LDA run on monoclinic ZnS [Cm], germanium substitutional on sulfur (site 4 of 5), 1 out of 20 (remark: doubtful) finished: calculated maximum gap around the Fermi energy = 0.576 eV [experiment: ZnS (sphalerite, F-43m): band gap 3.8 eV (p-type)]
r²SCAN run on CuAgCdGeSe2Te2 [P1] finished: mixing energy relative to Ag2CdGeSe2Te2 and Cu2CdGeSe2Te2 in the C2 structure = -0.035 meV/atom
r²SCAN run on MgY2CoO6 [R-3], (11-20) surface, 5.4 Å film finished: highest spin moment of any atom = 2.119 Bohr magnetons
GGA-PBEsol run on monoclinic CdInGaSe2Te2 [C2], neutral gallium antisite on the indium site, 35-atom supercell, elemental reference states finished: formation enthalpy = -0.06 eV
HSE06 run on B2 VRu (remark: doubtful: it includes the strain energy of another functional's geometry) finished: ΔE_f = -0.33 eV per atom
GGA-PBEsol run on tetragonal La2CoPdC [P4/mmm], neutral palladium antisite on the cobalt site, 30-atom supercell, elemental reference states finished: formation enthalpy = -0.10 eV
GGA-PBEsol run on tetragonal Sr2CuO2Cl2 [I4/mmm], neutral missing strontium atom, 35-atom supercell, elemental reference states finished: formation enthalpy = 6.88 eV
HSE06 run on tetragonal Mo2IrNiGe2 (0 0 1) [P-4m2], 18.9 Å slab finished: net magnetic moment μ = 0.33 μB per atom
GGA-PBEsol run on Sr2CoTaO6 [Fm-3m], Rb substituting for Sr, 1 in 8 (remark: doubtful) finished: highest spin moment of any atom = 0.065 Bohr magnetons
HSE06 run on hexagonal GeO2 finished: calculated maximum gap around the Fermi energy = 5.477 eV, calculated occupied-unoccupied gap = 5.477 eV [experiment: band gap 6.6 eV (hexagonal, quartz type)]
PBEsol0 run on tetragonal RbKH2I4 [I422] finished: volume = 35.1 Å³ per atom
r²SCAN run on monoclinic MnSe2O5 (0 0 1) [C2/c], 10.2 Å slab finished: highest spin moment of any atom = 4.375 Bohr magnetons
GGA-PBEsol run on CaZr2TeO8 [Cmmm], S substituting for O (next to 1 Ca, 1 Te and 1 Zr), 1 in 16 finished: calculated maximum gap around the Fermi energy = 1.774 eV, calculated occupied-unoccupied gap = 1.774 eV
PET-OMAD-S (machine-learned potential) run on orthorhombic CaAg2GeS4 [I222] finished: volume = 21.0 Å³ per atom
HSE06 run on rhombohedral SrMgAuAg [R3m] finished: calculated band gap E_g = 0.00 eV
HSE06 run on ramsdellite TiO2 [Pnma], Pt substituting for Ti, 1 in 8 finished: unit-cell edge length a = 9.486 Å, b-axis length = 2.967 Å, lattice parameter c = 4.857 Å, average of the 6 shortest interatomic distances from the doping site = 1.999 Å, ΔV/V (per-atom volumes) = 0.335 %
PET-MAD-S 1.6 (machine-learned potential) run on 1T-HfTe2, tungsten substitutional on hafnium, 1 out of 9 (remark: doubtful: it includes the strain energy of another functional's geometry) finished: substitution energy E_sub = 3.98 eV
GGA-PBEsol run on cubic CaF2 (3 1 1), 11.5 Å slab finished: γ_surf = 1.00 J m-2 [experiment: CaF2 (Fm-3m): surface energy 0.45 J/m² (298 K)]
GGA-PBEsol run on Ga3Al3Sb2PAs3 [Cm], (010) surface, 6.1 Å film finished: VBM depth below vacuum = 5.17 eV
r²SCAN run on ScAlO3 perovskite [Pnma], (100) surface, 7.8 Å film finished: conduction band minimum below the vacuum level = 2.95 eV
r²SCAN run on L12 Ni3Sn, zirconium substitutional on nickel, 1 out of 24 finished: substitution energy E_sub = 0.20 eV
TASK run on orthorhombic GaAl2As3 (1 0 0) [Pmn2_1], 8.0 Å slab finished: conduction band minimum below the vacuum level = 3.63 eV
HSE06 run on monoclinic Ti3Ni4Ge2Si2 [C2/m], gold substitutional on nickel, 1 out of 12 finished: substitution energy E_sub = 1.74 eV
HSE06 run on Ca8As5S [I-4], Sn substituting for As (site 2 of 2), 1 in 10 finished: substitution energy E_sub = 1.32 eV
GGA-PBEsol run on tetragonal CoSn2 [I4/mcm], nickel substitutional on cobalt, 1 out of 8 finished: DOS within ~0.4 eV of E_F = 0.516 states/eV per atom
HSE06 run on Cu3Au-type PdCu3, lithium substitutional on palladium, 1 out of 8 finished: DOS within ~0.4 eV of E_F = 0.218 states/eV per atom
GGA-PBEsol run on orthorhombic Pd4Ag (0 1 0) [Immm], 7.8 Å slab finished: vacuum work function = 5.12 eV
GGA-PBEsol run on orthorhombic MgCoCrS4 [Imma], neutral chromium antisite on the cobalt site, supercell of 28 atoms finished: average outward relaxation of the first-neighbor shell around the defect = 0.101 Å, largest atomic shift in the host crystal = 0.109 Å
GGA-PBEsol run on OsTlO3 [R-3] finished: VRH shear modulus G = 18.96 GPa, E_Hill = 48.68 GPa, elastic modulus C11 = 134.3 GPa, elastic modulus C12 = 78.06 GPa, elastic modulus C13 = 16.92 GPa, elastic modulus C33 = 18.17 GPa
HSE06 run on rhombohedral ScInO3 [R3], neutral missing oxygen atom (site 1 of 2), 40-atom supercell, elemental reference states finished: formation enthalpy = 5.15 eV
r2SCAN+rVV10 run on half-Heusler VRuSb (1 1 0), 8.4 Å slab finished: conduction band minimum below the vacuum level = 4.30 eV
TM run on rhombohedral Ga3Al3B2P8 [R3m], silicon substitutional on gallium (site 2 of 3), Si doping level: 16.7% (remark: doubtful) finished: cell spin magnetic moment = 0.227 Bohr magnetons, highest spin moment of any atom = 0.012 Bohr magnetons